Computed values

We ran r2SCAN+rVV10 on a surface O atom (bonded to 3 Zr, and to Si of the adsorbate; 0.9 Å below the adsorbate-free surface's top heavy atom) beside the adsorbed product of the step O-H* + SiH2Cl2 → O-SiH2Cl* + HCl on hydroxylated monoclinic ZrO2(-111), with 4.5 bridging OH per nm² (coverage 0.75 per nm²) (remark: the product may have lower forms) and found that its min. O-Zr bond distance is 2.23 angstrom, its largest bonded O–Zr distance is 2.44 angstrom and its substrate–adsorbate bond distance d(O–Si) is 1.72 angstrom.
When the removal of one surface atom as H2O(g) on α-cristobalite SiO2(101) in reconstructed form, with surface NH2, after adsorption of 1.2 HCl per nm² (A = 1.63 nm² per surface cell) is calculated with RPBE//r2SCAN+rVV10 (remark: not checked against measurements; an upper bound; the surface is metastable, as it has a lower form), the minimum removal energy over the sites sampled, any ligands coming from the surface is 3.54 eV.
We ran HSE06 (relaxed in HSE06) on interstitial O in amorphous InGaZnO4 (at a site where it rests at charge 0 as a peroxide ion, with O bonded to Ga at 1.87 Å, Zn at 2.24 Å, and O bonded to Zn at 2.02 Å, Zn at 2.17 Å, In at 2.31 Å) (remark: a learned potential made the glass; not checked against measurements, and a related check on crystals missed; the RPA puts such levels lower in energy; one site in one model; includes a lasting rearrangement of the glass) and found that its E_CBM - E(0/2-) is 1.03 eV.
We ran LAK on r2SCAN geometries on an In atom (bonded to 6 O; 2.55 Å from the defect) at interstitial H (charge +1; as a hydroxyl; nearest metals In at 2.5 Å, In at 2.6 Å, In at 2.8 Å, Ga at 2.8 Å and In at 3.1 Å) in a-In-Ga-O (cation ratio In:Ga = 2:1) (remark: such values missed their lab check, which had only other elements; a learned potential made the glass) and found that its C_Q(¹¹⁵In) is 110 MHz.
We ran rev-vdW-DF2 on the band of the symmetric C-H stretch of CH3 bonded to N (one mode per cell) at the reacting site after the step SiMe3(NMe2) → SiMe3* + NMe2* on clean Al(111) surface (A_cell = 1.1 nm²) (remark: not checked against measurements; the product may have lower forms) and found that its infrared band strength per cell for out-of-plane polarisation is 0.9 km/mol.
When an O atom (bonded to 3 In at 2.00 to 2.22 Å) in a-In-Ga-O (cation ratio In:Ga = 3:1) (undefected host, quenched structure no. 5) is calculated with r2SCAN with semicore states (remark: such values missed their lab check; a learned potential made the glass), the ¹⁷O quadrupolar coupling constant C_Q is 5.04 MHz.
When interstitial Co at the coherent twin boundary on (111) in Ge [Fd-3m] (charge +1) is calculated with DFT (r2SCAN) (remark: not checked against measurements), the ΔE_seg, most favourable site in the fault, negative values favouring segregation is -0.046 eV.
When the third transition state in the aqueous cleavage of the In-O bond of In(OH)2(H2O)-OZn(OH)(H2O)2 (a cluster model of an oxide of In, Ga, Zn or Sn, such as IGZO or ITO) by HF2⁻ (3 further explicit waters, etchant at 1 mol/L, a path on which the metal first binds the new group; at this point: 2 H transfers) is calculated with B3LYP-D4/C-PCM, the imaginary frequency magnitude is 1160 1/cm.
When a Ga atom (with a share of the trapped electrons; neighbours O at 1.88, 1.92 and 1.93 Å; nearest metal Zn at 2.51 Å; 1.66 Å from the defect) at an O vacancy holding one H (charge -1; as H on metal; the missing O was bonded to 1 In, 1 Ga and 2 Zn; nearest metals Zn at 1.5 Å, Ga at 1.7 Å, Zn at 2.0 Å, In at 2.6 Å and Ga at 3.5 Å) in amorphous indium gallium zinc oxide with an atomic ratio of In:Ga:Zn = 1:3:6 is calculated with LAK ΔSCF on r2SCAN geometries (remark: not checked against measurements; a learned potential made the glass; metals trap two of the electrons, and in HSE06 such forms are almost never as stable as charge +1; without the cell's charged background, about 0.2 eV higher per unit of positive charge), the Ga 2p XPS binding energy shift vs. the mean over Ga atoms in the defect-free film is -0.45 eV.
When the aqueous-phase ligand exchange [Cu(C2H4NO2)2(H2O)] + C2H4NO2⁻ ⇌ [Cu(C2H4NO2)3]⁻ + H2O (ligand, in any protonation state: glycinate) is calculated with LC-ωPBE-D3(BJ)/SMD//B3LYP-D4 with no outer waters (remark: the same calculation in ωB97M-V/SMD missed its lab check; the method's mean absolute error on like measurements is 10.4 log units), the binding constant expressed as log10 K at 25 °C is 2.7.
We ran PBEsol on HSE06 geometries on Al on Hf's site next to La on Hf's site in HfZrO4 [Pc] (polar orthorhombic phase, Hf and Zr in alternate (001) planes, charge -1, spin 1/2, about C1 symmetry, nucleus: O with 1 Al at 2.00 Å, 1 Hf at 2.08 Å, 1 O at 2.20 Å and 1 Zr at 2.22 Å, 2.2 Å from the atom with the most spin) (remark: this charge is never the stable one) and found that its isotropic ¹⁷O hyperfine constant A_iso is -48.9 MHz, its ¹⁷O anisotropic HFCC A_aniso (A∥ = A_iso + 2A_aniso) is -57.0 MHz, its ¹⁷O nuclear quadrupole coupling e²Qq/h is -4.84 MHz and its Voronoi atomic spin population ρ is 0.365 electrons.
When thermal ALD of ScSi on Sc/Si-terminated ScSi(010) (axes c < a < b) from ScCp3, then Si2H6 (doses: 10 Pa for 2 s then 100 Pa for 10 s, with 5 s purges) is calculated with a mean-field microkinetic model on rev-vdW-DF2 (worse than guessing on published processes) (remark: this model missed its lab check; the model has no silicide that is richer in Si; the precursor already loosens a ligand as it lands; the model has no sink for the precursor's carbon, so any that stays limits growth; no growth of ScSi, with solid SiC favoured; that may be false, as this functional puts deposition too far uphill), the net number of Sc atoms deposited per unit area per cycle at 200 °C is 0.00 atoms/nm² and the net number of Sc atoms deposited per unit area per cycle at 300 °C is 0.00 atoms/nm².
We ran RPBE on rescaled rev-vdW-DF2 geometries on the Al-terminated NiAl(100) slab with one As atom substituted for Al in its uppermost atomic plane (remark: the same calculation in rev-vdW-DF2 missed its lab check on pure metals; metastable, as the impurity lies lower away from the site; reference state: run without spin, though it may be magnetic) and found that its solute segregation energy (zero at the corresponding site 5.7 Å deep, negative where this site is more stable) is -1.84 eV.
When a C atom (in CH3; bonded to 3 H, and to Si of the surface) of reacted AlMeCl2 (split into AlCl3 (with Cl from the slab, with no bond to the surface) and CH3 (on Si)) on (2×1)-reconstructed Si(100) surface with each dimer atom capped by one Cl (adsorption density 0.85 nm⁻²) is calculated with r2SCAN ΔSCF on r2SCAN+rVV10 geometries (remark: its lab check passed, but had no case like this; other products may be lower), the BE(C 1s) relative to E_vac of the surface prior to adsorption (single-line experimental calibration) is 289.64 eV.
We ran HSE06 ΔSCF on r2SCAN geometries on a Zn atom (neighbours O at 1.89, 1.95 and 2.09 Å; H at 1.61 Å; nearest metal Zn at 2.89 Å; 1.61 Å from the defect) at interstitial H (charge -1; as H on metal; nearest metals Zn at 1.6 Å, Zn at 1.6 Å, Ga at 3.0 Å, Zn at 3.5 Å and Zn at 3.6 Å) in a-Ga-Zn-O (cation ratio Ga:Zn = 1:2) (remark: not checked against measurements; a learned potential made the glass; usually not the lowest form at this charge; includes a lasting rearrangement of the glass; without the cell's charged background, about 0.2 eV higher per unit of positive charge) and found that its Zn 2p XPS binding energy shift vs. the mean over Zn atoms in the defect-free film is -0.06 eV.
We ran HSE06 ΔSCF on r2SCAN+rVV10 geometries on a Hf atom (bonded to H and 4 Cl) of intact adsorbed HfCl4 on β-Si3N4(0001) with 6.0 Si-H and 6.0 NH per nm² (adsorption density 0.67 nm⁻²) (remark: not checked against measurements; less sure, as electrons probably drifted into a level that the hole pulls down; less sure for a transition metal in a compound) and found that its hafnium 4f7/2 core-electron binding energy shift (ΔCEBE) from Hf bonded to 4 Cl in gaseous HfCl4 is -1.58 eV.
We ran HSE06 ΔSCF on r2SCAN+rVV10 geometries on a Cl atom (bonded to Al, and to Hf of the surface) of intact adsorbed AlCl3 on hydroxylated monoclinic HfO2(001), with 7.6 bridging OH per nm² (coverage 0.95 per nm²) (remark: its lab check passed, but had no case like this; at best metastable, as a reacted form is lower) and found that its BE(Cl 2p3/2) relative to E_vac of the surface prior to adsorption (single-line experimental calibration) is 204.43 eV.
When the Mg_Sc-Mg_Sc associate in cubic Sc2O3 [Ia-3] (charge 0, on the Sc site with 6 O at 2.08 to 2.16 Å and the Sc site with 6 O at 2.12 Å, atom: Mg with 6 O at 2.07 to 2.34 Å, part of the defect) is calculated with PBEsol ΔSCF on r2SCAN geometries (remark: such values missed their lab check, which had only other elements; the frozen core may make Mg's shifts 10 to 20% too large), the Mg 2p core-level binding energy shift relative to substitutional Mg on the Sc site in charge state -1 is 0.30 eV.
We ran B3LYP-D4/C-PCM on the second intermediate in the aqueous cleavage of the Si-N bond of Si(NH2)(OH)2-NHSiH3 (a cluster model of silicon nitride) by HF with HCl (3 further explicit waters, etchant at 1 mol/L, its parts already together, associative path; at this point: adduct) and found that its Si–N(leaving group) distance is 1.955 angstrom, its internuclear separation R(Si–F) of the new bond is 1.648 angstrom and its angle of the new bond relative to the bond to the leaving group is 86 degrees.
We ran r2SCAN with a full core hole on an O atom (neighbours In at 2.05 Å (which has 4 O), In at 2.15 Å (5 O), In at 2.25 Å (5 O), In at 2.38 Å (6 O); 2.63 Å from the defect) at an O vacancy (charge +2; the missing O was bonded to 2 In and 2 Zn; nearest metals Zn at 2.3 Å, In at 2.4 Å, In at 2.4 Å, Zn at 2.7 Å and In at 3.8 Å) in a-In-Zn-O (cation ratio In:Zn = 5:1) (broadened by 1 eV, energy scale aligned to the experimental peak of ZnO) (remark: not checked against measurements; a learned potential made the glass) and found that its maximum cross-section σ_max of the 1st of 3 O K-edge absorption peaks is 1.07 Mb, its peak absorption cross section at the oxygen K edge (2nd peak out of 3) is 0.53 Mb and its O K-edge absorption cross section at the 3rd of 3 peaks is 0.63 Mb.
We ran PBEsol ΔSCF on r2SCAN+rVV10 geometries on a Mo atom (bonded to O and 4 Cl, and to O of the surface) of intact adsorbed MoOCl4 on (110) surface of molybdenum with a 2×1 superstructure of oxygen in threefold hollows at half-monolayer coverage (adsorption density 0.89 nm⁻²) (remark: its lab check passed, but had no case like this; partly dissociated, with a bond stretched by over 18%; at best metastable, as a reacted form is lower; about the mean of a spin-split line; less sure for a transition metal in a compound) and found that its Mo 3d5/2 core-level binding energy relative to E_F (calibrated against one experimental peak) is 228.82 eV and its Mo 3d5/2 binding energy shift relative to the substrate peak is 0.92 eV.
When a single Ni adatom at a square-microfacet (A-type) step on the Pt(111) surface is calculated with transition-state theory on RPBE with PBEsol's prefactor (remark: the same calculation in r2SCAN+rVV10 missed its lab check on barriers), the Γ_hop per path on the terrace at 25 °C is 5.5e+08 s⁻¹, the Γ_hop per path on the terrace at 100 °C is 3.1e+09 s⁻¹, the Γ_hop per path on the terrace at 250 °C is 2.2e+10 s⁻¹ and the Γ_hop per path on the terrace at 400 °C is 6.6e+10 s⁻¹.
We ran transition-state theory with Eckart tunneling on ωB97M-V//ωB97X-D3(BJ) on the gas-phase protolysis Ru(Me-amd)2(CO)2 + H2O2 → Ru(Me-amd)(OOH)(CO)2 + HMe-amd (HMe-amd: N,N'-dimethylacetamidine, Me-amd: N,N'-dimethylacetamidinate) (remark: this method missed its lab check on rates) and found that its log₁₀[k_∞(100 °C)/(cm³ molec⁻¹ s⁻¹)] is -19.2, its log₁₀[k_∞(200 °C)/(cm³ molec⁻¹ s⁻¹)] is -18.3, its log₁₀[k_∞(300 °C)/(cm³ molec⁻¹ s⁻¹)] is -17.7 and its log₁₀[k_∞(400 °C)/(cm³ molec⁻¹ s⁻¹)] is -17.2.
We ran hybrid DFT (HSE06) on interstitial Pt in wurtzite GaN [P63mc] (charge +3, spin 1/2, about C1 symmetry, nucleus: Ga with 4 N at 1.89 to 1.99 Å and 1 Ga at 2.73 Å, 3.94 Å from the atom with the most spin) (remark: this charge is never the stable one) and found that its Voronoi atomic spin population ρ is 0.012 electrons, its s contribution to the site's PAW-sphere spin magnetisation is 0.001 electrons, its net p-electron spin within the atom's projector augmented-wave sphere is 0.009 electrons and its N_d↑ − N_d↓ in the atom's PAW sphere is 0.004 electrons.